Calculated properties

crystal	symmetry	system	method	remark	result
In2S3	-	As substituting for S (site 3 of 3) in a sheet, 1 in 12	vdW-DF2	doubtful	IP 6.16 eV
Ga12Al4AsN13P2	P3m1	middle pair	HSE06	doubtful: it includes the strain energy of another functional's geometry	defect–defect interaction energy (negative if attractive) -1.752 eV
tetragonal intermetallic PtNi3	I4/mmm	-	SOGGA	doubtful: it includes the strain energy of another functional's geometry	formation enthalpy -0.06 eV atom⁻¹
orthorhombic SrCaMgPSb	Cmc2_1	-	HSE12s	-	calculated E_gap 1.43 eV
monoclinic palladium telluride Pd5Te	C2/m	-	r2SCAN	-	formation enthalpy -0.22 eV atom⁻¹
orthorhombic intermetallic Au2InSn	Pmmn	-	r²SCAN+SOC	doubtful: it includes the strain energy of another functional's geometry	formation enthalpy -0.23 eV atom⁻¹
cubic intermetallic TaCoCuAl	F-43m	(110)-oriented surface, 8.4 Å thick film	EAM (force field)	-	E_surf 1.31 J m-2
tetragonal V2Ni10AsP	I4/mmm	-	HSE12	doubtful: it includes the strain energy of another functional's geometry	E_mix (ref. VNi5As and VNi5P, both P4/mmm) -1.289 meV atom⁻¹
tetragonal indium aluminum sulfide InAlS2	I4/mcm	-	r2SCAN	-	a 7.906 angstrom; c 5.841 angstrom; density ρ 3.747 g/cc; average nearest-neighbour interatomic distance 2.423 angstrom; shortest interatomic distance 2.257 angstrom
tetragonal manganese oxide Mn3O4	I4_1/a	neutral manganese vacancy (V_Mn) (site 2 of 2), 28-site supercell, μ_O at the O-rich limit	HSE06	doubtful: it includes the strain energy of another functional's geometry	formation energy E_f 0.71 eV
monoclinic scandium indium nitride ScIn4N5	Cm	-	r2SCAN	-	a 11.66 angstrom; length of lattice vector b 3.523 angstrom; c 8.605 angstrom
tetragonal intermetallic RuRh2Ga3	P4/mmm	(110)-oriented surface, 8.5 Å thick film	HSE06	-	calculated E_gap 0.00 eV
orthorhombic lanthanum tin oxide La2SnO5	Pbam	hydrogen incorporated on the oxygen sublattice (H_O) (next to 4 La), substituted fraction x = 1/20	r2SCAN	-	a 6.534 angstrom; length of lattice vector b 9.743 angstrom; c 3.418 angstrom; average bond length at the dopant site (4 nearest neighbors) 2.433 angstrom; change in cell volume per atom -0.144 %
trigonal lithium zirconium fluoride Li2ZrF6	P-31m	(10-11)-oriented surface, 6.3 Å thick film	LDA	doubtful: it includes the strain energy of another functional's geometry	E_surf 0.59 J m-2
rhombohedral bismuth iron aluminum oxide Bi2FeAlO6	R-3	cadmium incorporated on the iron sublattice (Cd_Fe), substituted fraction x = 1/4	r²SCAN+rVV10	not the ground state	substitutional energy 2.14 eV
tetragonal intermetallic Sc2MoMn	P4mm	(110)-oriented surface, 8.5 Å thick film	r2SCAN	-	E_surf 1.54 J m-2
orthorhombic lithium iron oxide LiFeO3	Pnna	(100)-oriented surface, 9.5 Å thick film	PET-OMat-S (machine-learned potential)	not the ground state	E_surf 0.85 J m-2
tetragonal intermetallic Ti4VIr3	I4/mmm	(100)-oriented surface, 4.3 Å thick film	HSE06	-	net magnetic moment μ 0.26 μB/atom
rhombohedral intermetallic LaPdAg2In4	R-3m	-	AM05	doubtful: it includes the strain energy of another functional's geometry	formation enthalpy -0.31 eV atom⁻¹
monoclinic Ag2SiSe3	P2_1/c	-	PET-OMat-S (machine-learned potential)	-	bulk modulus K 29 GPa
orthorhombic indium aluminum nitride InAl4N5	Imm2	neutral indium-on-aluminum antisite defect (In_Al) (site 1 of 2), 50-atom cell, chemical potentials of the pure elements	HSE06	-	formation energy E_f 3.60 eV
orthorhombic barium copper germanide Ba2CuGe3	Fmmm	neutral copper-on-germanium antisite defect (Cu_Ge) (site 1 of 2), 24-atom cell, chemical potentials of the pure elements	PET-OMAD-S (machine-learned potential)	-	formation energy E_f 1.45 eV
tetragonal intermetallic TiPtNiZn	I-4m2	neutral platinum vacancy (V_Pt), 32-atom simulation cell	r²SCAN+SOC	doubtful: the average over energy may be far from the value at the Fermi level itself, and can even change the other way	density of states N(E) averaged over approximately E_F ± 0.4 eV 0.504 states/eV per atom
galena (PbS)	-	iridium incorporated on the lead sublattice (Ir_Pb), x_Ir = 6.25%	r²SCAN+rVV10	-	a 5.891 angstrom; average bond length at the dopant site (6 nearest neighbors) 2.487 angstrom; change in cell volume per atom -2.746 %
tetragonal indium gallium nitride In3GaN4	P-4m2	boron incorporated on the gallium sublattice (B_Ga), substituted fraction x = 1/8	r2SCAN	-	substitutional energy 1.50 eV
B2 CoAl	Pm-3m	-	HSE12s	-	density of states N(E) averaged over approximately E_F ± 0.4 eV 0.249 states/eV per atom
hexagonal Sc4P3Te	P6_3/mmc	tantalum incorporated on the scandium sublattice (Ta_Sc) (3-fold site), x_Ta = 12.5%	PBEsol	-	density of states N(E) averaged over approximately E_F ± 0.4 eV 0.328 states/eV per atom
orthorhombic intermetallic V5Cu	Cmmm	(010)-oriented surface, 12.0 Å thick film	PBEsol	-	work function φ 4.87 eV
tetragonal Ta2V2Si4As3P	I4mm	-	SevenNet-0 (machine-learned potential)	-	G_H 40.96 GPa; VRH-averaged elastic modulus E 112.0 GPa; highest Γ-point phonon frequency of the simulation cell 409.9 cm-1; E_mix (ref. TaVSi2As2 and TaVSi2P2, both P4mm) 30.78 meV atom⁻¹; ν_VRH 0.366; isotropic aggregate V_P 5.059 km s⁻¹
orthorhombic tantalum iron arsenide TaFeAs	Pnma	vanadium incorporated on the tantalum sublattice, substituted fraction x = 1/8	HSE06	-	density of states N(E) averaged over approximately E_F ± 0.4 eV 0.249 states/eV per atom
monoclinic intermetallic AgAuNi6In2	Cm	-	r2SCAN	-	density of states N(E) averaged over approximately E_F ± 0.4 eV 0.961 states/eV per atom
trigonal intermetallic Au3Ag2In4	P3m1	neutral indium-on-gold antisite defect (In_Au) (next to 4 Ag and 4 In), 36-atom simulation cell	HSE06	-	density of states N(E) averaged over approximately E_F ± 0.4 eV 0.296 states/eV per atom